DFT (r2SCAN) run on BN (space group F-43m), Be on B's site next to a vacancy of N, charge 0 (remark: the vacancy's electrons may be shared out unevenly) finished: avg. Bader charge (3 B sites, 2.0 Å from defect center) = 1.75 e, avg. Bader charge (3 N sites, 2.0 Å from defect center) = -2.26 e, avg. Bader charge (6 N sites, 2.6 Å from defect center) = -2.21 e, avg. Bader charge (3 N sites, 3.2 Å from defect center) = -2.22 e